First-principles data

| Formula | Space group | System | Functional | Ionisation energy [eV] |
|---|---|---|---|---|
| Ga$_{3}$PAsSb | P3m1 | (11$\bar{2}$0) facet, thickness t = 4.1 Å | DFT-r2SCAN | 5.40 |
| SiGe | Pnma | (001) surface, 6.8 Å film, hydrogen-capped | HSEsol | 4.98 |